Q: What does DFT (r2SCAN) give for a Zn atom (bonded to 5 O at 1.94 to 2.40 Å) in amorphous Ga-Zn oxide (Ga:Zn = 1:2) (defect-free, quenched sample 3) (remark: such values missed their lab check; a learned potential made the glass)?
A: The quadrupole coupling C_Q of ⁶⁷Zn is -22.2 MHz and the field-gradient asymmetry η is 0.30.

Task: estimate the DFT (r2SCAN) result for a Zn atom (bonded to 4 O; 3.03 Å from the defect) at interstitial H (charge -1; as H on metal; nearest metals Zn at 1.7 Å, Ga at 1.8 Å, Zn at 2.2 Å, Zn at 3.0 Å and Zn at 3.1 Å) in amorphous oxide of Ga and Zn in the atomic ratio 1:5 (remark: such values missed their lab check; a learned potential made the glass; usually not the lowest form at this charge).
Answer: quadrupole coupling C_Q of ⁶⁷Zn 14.2 MHz and field-gradient asymmetry η 0.54